Formula  Theory  Remark  Thermochemical threshold Eth(0 K) [eV]
the gas-phase dissociative ionization e⁻ + SiFBrI → SiFBr⁺ + I + 2 e⁻  CCSD(T)//ωB97X-D3(BJ)  not checked against measurements  11.10